{"compound": "amorphous 3:1:2 indium-gallium-zinc oxide", "system": "In atom (bonded to 5 O; 2.41 Å from the defect) at an O vacancy (charge +2; the missing O was bonded to 1 In, 1 Ga and 2 Zn; nearest metals Ga at 1.9 Å, In at 2.4 Å, Zn at 2.4 Å, Zn at 2.9 Å and Zn at 3.0 Å)", "method": "LAK on r2SCAN geometries", "remark": "such values missed their lab check, which had only other elements; a learned potential made the glass; includes a lasting rearrangement of the glass", "QCC C_Q for In-115 [MHz]": -277}